Simulation summary

formula  space group  functional  largest screened d-shell local moment in the paramagnetic phase [Bohr magnetons]  max. instantaneous d moment [Bohr magnetons]
orthorhombic CrAu5  Cmmm, orthorhombic  PBEsol+DMFT  4.474  4.537